Simulation summary

crystal	case	method	remark	result
surface reaction SiF3CH3(ads) → SiF2CH3(ads) + F(ads) on C49-TiSi2(021) with Si termination (lattice parameters a < c < b)	-	optB88-vdW//rev-vdW-DF2	not checked against measurements	reaction energy (each species adsorbed separately) -0.23 eV
reaction Ru(Cp)* + O* → Ru(cyclo[CCHCHCHCH])* + OH* on Ru(10-15)	-	rev-vdW-DF2	this method puts whole depositions too far uphill	reaction energy (each species adsorbed separately) 0.45 eV
bare Mo(110)	reaction MoO2(acac)2 → MoO(acac)2* + O* (MoO2(acac)2 = bis(acetylacetonato)dioxomolybdenum), 1.54 nm² cell	RPBE//r2SCAN+rVV10	not checked against measurements; a structure isn't fully relaxed; other bonds change too	reaction energy (from the separated reactants to the adsorbed products, with the surface annealed) -3.19 eV
Mo(HF)NF2* → MoNF2* + HF* on the Mo/N-terminated β-Mo2N(001) surface	-	r2SCAN+rVV10//rev-vdW-DF2	this method puts whole depositions too far uphill	reaction energy (each species adsorbed separately) 0.16 eV